{"formula": "As2OSeS", "sg": "#1", "xc": "HSE06 hybrid DFT", "average nearest-neighbor distance [angstrom]": 2.106}
{"formula": "zinc tin phosphide", "sg": "#115", "case": "-1% (001) biaxial strain", "xc": "MACE-MPA-0 (machine-learned potential)", "E_strain [meV/atom]": 1.491, "average in-plane stress (σxx + σyy)/2 (tensile > 0) [GPa]": -1.024}